Simulation summary

r2SCAN+rVV10 predicts that AuRbH3 in I4/mmm, #139 has a cell volume per atom of 15.5 Å3/atom.
r2SCAN predicts that K3Co8Te8 in P4/mmm has a cell volume per atom of 26.6 Å3/atom.